First-principles data

[r²SCAN] lanthanum manganese germanide LaMn2Ge2 (#139): mean linear thermal expansion (100 K) = 9.0 ppm/K, mean linear thermal expansion (200 K) = 12.1 ppm/K, mean linear thermal expansion (300 K) = 12.9 ppm/K, mean linear thermal expansion (400 K) = 13.2 ppm/K, mean linear thermal expansion (500 K) = 13.3 ppm/K, mean linear thermal expansion (700 K) = 13.4 ppm/K
[r²SCAN] half-Heusler CoHfSb (remark: signs depend on the cell's orientation): Pockels coefficient (r41) = -0.48 pm/V